cubic Rh4NiCuS8 [No. 216] by r2SCAN meta-GGA → density of states within about 0.4 eV of the Fermi level 0.591 states/eV per atom
tetragonal AlAgMn2 [No. 123], spins antiparallel between neighbouring (100) planes by DFT (PBEsol) → density of states within about 0.4 eV of the Fermi level 0.787 states/eV per atom, largest spin moment on one atom 2.848 μB, energy relative to the ferromagnetic start 30.57 meV per Mn atom
monoclinic Ni5Co3Si3Ge [No. 6], +3.38% [001]/[100] shear strain by DFT (PBE) → density of states within about 0.4 eV of the Fermi level 0.630 states/eV per atom
rhombohedral Hf2Ti4C5 [No. 166] by AM05 → density of states within about 0.4 eV of the Fermi level 0.462 states/eV per atom
cubic Co2NiSe4 [No. 227] by r2SCAN meta-GGA → density of states within about 0.4 eV of the Fermi level 0.474 states/eV per atom
cubic VZr3N4 [No. 221], +1% (001) biaxial strain by DFT (PBEsol) → density of states within about 0.4 eV of the Fermi level 0.305 states/eV per atom, largest spin moment on one atom 1.858 μB
triclinic Mn3OF5 [No. 2], +4.5% (001) biaxial strain by DFT (PBE) (remark: not the ground state) → density of states within about 0.4 eV of the Fermi level 0.177 states/eV per atom, spin polarisation near the Fermi level 100 %, largest spin moment on one atom 4.585 μB
In [P6/mmm] by DFT (PBEsol) → density of states within about 0.4 eV of the Fermi level 0.541 states/eV per atom, highest zone-centre vibration of the computed cell 122.3 cm⁻¹